the elementary step *HfNCl2 → *HfCl2 + *N on the Hf/N-terminated (100) facet of HfN was studied in RPBE//rev-vdW-DF2 (remark: this method puts whole depositions too far uphill; the program warned about an electronic state), where its reaction energy (each species adsorbed separately) equals 2.37 eV.
Within r2SCAN+rVV10//rev-vdW-DF2, the reaction CH3C(C)NC* → CH3CC* + CN* on Ni(111) (remark: not checked against measurements) is found to have a reaction energy (each species adsorbed separately) of -0.30 eV.